With r²SCAN+rVV10 with HSE06 band edges, we obtain for As_S in Ge₄Se₃S in P1̄ (alloy with ordered site occupancies, growth conditions best suited to forming the defect, μ_As − μ_As(elemental) = -0.16 eV, μ_S − μ_S(elemental) = -0.6 eV) (remark: not checked against measurements) a formation energy at the VBM for charge state +1 of 1.23 eV, a formation energy at the VBM for charge state 0 of 1.20 eV, a formation energy at the VBM for charge state -1 of 1.24 eV and a defect formation enthalpy with the Fermi energy at midgap of 0.51 eV.